crystal & space group & case & functional & remark & result \\
\hline
Zn$_2$SnO$_4$ & P4$_1$22 & manganese incorporated on the zinc sublattice, site 4a, first coordination shell 6 × O, average site–O distance 2.13 Å & DD-RSH-CAM & this charge state isn't settled & distance from the Mn atom to its nearest neighbour, O (charge +3) 1.88 Å; displacement of the Mn atom from the lattice site (charge +3) 0.10 Å; distance from the Mn atom to its nearest neighbour, O (charge +2) 1.89 Å; displacement of the Mn atom from the lattice site (charge +2) 0.10 Å; distance from the Mn atom to its nearest neighbour, O (charge +1) 1.92 Å; displacement of the Mn atom from the lattice site (charge +1) 0.08 Å \\
WO3 & P21/c & interstitial Mn & r²SCAN & this charge state isn't settled & distance from the Mn atom to its nearest neighbour, O (charge +7) 1.65 Å \\
cubic SrTiO$_3$ & - & manganese incorporated on the titanium sublattice & DD-RSH-CAM & this charge state isn't settled & distance from the Mn atom to its nearest neighbour, O (charge -3) 2.09 Å; displacement of the Mn atom from the lattice site (charge -3) 0.00 Å \\